## zirconium titanium sulfide ZrTiS6 [Pm], shear strain of +3.6% between the [010] and [001] directions
r2SCAN+D3(BJ)-ATM results
energy relative to the unstrained structure: 1.468 meV per atom
shear stress τ: 0.649 GPa

## orthorhombic PtSi [Pnma], +1% uniaxial strain along [001]
MACE-MPA-0 (machine-learned potential) results
energy relative to the unstrained structure: 0.829 meV per atom
uniaxial tensile stress (negative in compression): 1.754 GPa

## RbNa2SbO4 [I-42m], +2% equibiaxial strain in (001)
r2SCAN+D3(BJ) results
energy relative to the unstrained structure: 4.079 meV per atom
avg. in-plane stress (+ = tension): 1.946 GPa

## Si7C [P-4m2], +0.5% equibiaxial strain in (001)
CHGNet 0.3.0 (machine-learned potential) results
remark: doubtful: it relaxed to a cell whose proportions differ from the given one's by over 8%
energy relative to the unstrained structure: 0.119 meV per atom
avg. in-plane stress (+ = tension): 0.217 GPa

## GaAl3P3Sb [Cm], -3% uniaxial strain along [010]
r2SCAN-L results
energy relative to the unstrained structure: 7.711 meV per atom
uniaxial tensile stress (negative in compression): -3.836 GPa

## ZrSi2CGe2 [Imm2], +3% biaxial strain in the (100) plane, other dimensions held
DFT (PBEsol) results
remark: doubtful
energy relative to the unstrained structure: 25.45 meV per atom

## CdMgSSe [R3m], +1.5% biaxial strain in (0001), no Poisson relaxation
r2SCAN meta-GGA results
energy relative to the unstrained structure: 4.437 meV per atom
avg. in-plane stress (+ = tension): 1.784 GPa

## low cristobalite (silica), +2% biaxial strain in (100), no Poisson relaxation
r2SCAN meta-GGA results
energy relative to the unstrained structure: 0.710 meV per atom
avg. in-plane stress (+ = tension): 0.795 GPa

## CdZn4SeTe4 [R3m], -2.4% equibiaxial strain in (10-10)
r2SCAN meta-GGA results
energy relative to the unstrained structure: 9.506 meV per atom
avg. in-plane stress (+ = tension): -2.254 GPa

## In4AsP3 [Pm-3m], uniaxially strained by -2% along [110]
HSE06 hybrid DFT results
energy relative to the unstrained structure: 2.382 meV per atom
uniaxial tensile stress (negative in compression): -2.000 GPa

## Sc-Ni compound ScNi5 [F-43m], +1.6% equibiaxial strain in (111)
PET-OMAD-S (machine-learned potential) results
energy relative to the unstrained structure: 6.044 meV per atom
avg. in-plane stress (+ = tension): 4.900 GPa

## CdZn2SeTe2 [P2], uniaxially strained by +2.4% along [010]
Stillinger-Weber (force field) results
remark: doubtful: it relaxed to a cell whose proportions differ from the given one's by over 8%
energy relative to the unstrained structure: 2.657 meV per atom
uniaxial tensile stress (negative in compression): 1.342 GPa

## cadmium zinc tungsten oxide CdZn3W4O16 [P2], +1% equibiaxial strain in (100)
DFT (PBEsol) results
energy relative to the unstrained structure: 1.319 meV per atom
avg. in-plane stress (+ = tension): 1.813 GPa

## rutile germanium dioxide, shear strain of +1.5% between the [001] and [110] directions
r2SCAN meta-GGA results
energy relative to the unstrained structure: 1.035 meV per atom
shear stress τ: 2.375 GPa

## Bi2S3 [R-3c], +1.6% uniaxial strain along [0001], other dimensions held
rSCAN results
energy relative to the unstrained structure: 1.410 meV per atom
uniaxial tensile stress (negative in compression): 1.068 GPa

## In3AlAs2Sb2 [Pmm2], uniaxially strained by +1% along [010]
DFT (PBEsol) results
energy relative to the unstrained structure: 0.632 meV per atom
uniaxial tensile stress (negative in compression): 0.677 GPa

## epsilon-bismuth oxide, -3% equibiaxial strain in (100)
DFT (PBEsol) results
energy relative to the unstrained structure: 9.717 meV per atom
avg. in-plane stress (+ = tension): -3.037 GPa

## In2S3 (indium sulfide) [C2/m], +3% equibiaxial strain in (001)
PET-OMat-S+D3(BJ) (machine-learned potential) results
energy relative to the unstrained structure: 12.26 meV per atom
avg. in-plane stress (+ = tension): 2.720 GPa

## Bi2In2S5O [P1], -2.25% biaxial strain in (010), no Poisson relaxation
r2SCAN meta-GGA results
energy relative to the unstrained structure: 11.94 meV per atom
avg. in-plane stress (+ = tension): -3.810 GPa

## Heusler NbRu2Al, uniaxially strained by -1.6% along [001]
SevenNet-0 (machine-learned potential) results
energy relative to the unstrained structure: 1.720 meV per atom
uniaxial tensile stress (negative in compression): -2.328 GPa

## Al4PAsSb2 [R3m], +3.6% shear strain between [1-100] and [11-20]
DFT (PBEsol) results
energy relative to the unstrained structure: 3.782 meV per atom
shear stress τ: 1.333 GPa

## 8H-zinc sulfide, +1.6% biaxial strain in (11-20), no Poisson relaxation
MACE-MPA-0 (machine-learned potential) results
energy relative to the unstrained structure: 5.086 meV per atom
avg. in-plane stress (+ = tension): 2.430 GPa

## CsK4CuO2Se [P4/mmm], uniaxially strained by +0.75% along [001]
r2SCAN meta-GGA results
energy relative to the unstrained structure: 0.271 meV per atom
uniaxial tensile stress (negative in compression): 0.391 GPa

## Li4CuNBrCl [Imm2], +1% biaxial strain in the (010) plane
WC results
energy relative to the unstrained structure: 1.140 meV per atom
avg. in-plane stress (+ = tension): 1.101 GPa

## Ga2AlPAs2 [I-4m2], +1.6% biaxial strain in (001), no Poisson relaxation
DFT-LDA results
energy relative to the unstrained structure: 5.972 meV per atom
avg. in-plane stress (+ = tension): 2.726 GPa

## Ag2BiAsO6 [C2], +2.4% [100] uniaxial strain, lateral dimensions fixed
DFT-LDA results
energy relative to the unstrained structure: 5.632 meV per atom
uniaxial tensile stress (negative in compression): 5.454 GPa

## Mg2CaBN3 [P63/mmc], -0.5% biaxial strain in the (0001) plane
MACE-MPA-0 (machine-learned potential) results
energy relative to the unstrained structure: 0.450 meV per atom
avg. in-plane stress (+ = tension): -1.010 GPa

## ZrCuSn [P63mc], +1.5% biaxial strain in the (0001) plane, other dimensions held
PET-OMAD-S (machine-learned potential) results
energy relative to the unstrained structure: 7.039 meV per atom
avg. in-plane stress (+ = tension): 3.958 GPa

## SrHfV2O8 [C2/m], -0.75% uniaxial strain along [001]
DFT (PBEsol) results
energy relative to the unstrained structure: 0.224 meV per atom
uniaxial tensile stress (negative in compression): -0.626 GPa

## ScGaAlN3 [P3m1], +0.75% biaxial strain in the (0001) plane
DFT (PBEsol) results
energy relative to the unstrained structure: 1.697 meV per atom
avg. in-plane stress (+ = tension): 4.126 GPa

## scheelite-type scandium vanadate [I41/a], -1.5% equibiaxial strain in (001)
SG4 results
energy relative to the unstrained structure: 5.428 meV per atom
avg. in-plane stress (+ = tension): -5.432 GPa

## scheelite-type strontium molybdate, +0.75% equibiaxial strain in (001)
PET-MAD-S 1.6 (machine-learned potential) results
energy relative to the unstrained structure: 0.669 meV per atom
avg. in-plane stress (+ = tension): 0.988 GPa